Task: estimate the r²SCAN+U result for Ca3Fe12Ti16GeO48 (space group Cm).
Answer: V/N 10 Å3/atom

Q: What does BEEF-vdW against the same mixture give for HgPd9Ca2 (space group #123) (compare: mixture)?
A: The reaction energy for formation from competing phases with the BEEF-vdW functional is 22 meV per atom.

Task: estimate the r²SCAN+rVV10 result for La3AsTe3 (space group #198).
Answer: bulk modulus B_0 59 GPa

Task: estimate the a search for hops corrected in HSE06 (with a learned potential, which alone relaxed some or all structures) result for CuBaO2 (space group #131) (ion: O, by: vacancy, directions: 3).
Answer: activation energy for oxygen migration in all three dimensions by the vacancy mechanism, calculated with HSE06 0.66 eV